Calculated properties

## single P atom interacting with a perfect free-standing monolayer of 1H-MoS2
r2SCAN+rVV10 results
remark: not checked against measurements
further energy gain over its best ordinary site (at a site where it displaces an atom of the sheet, at coarser settings): 1.35 eV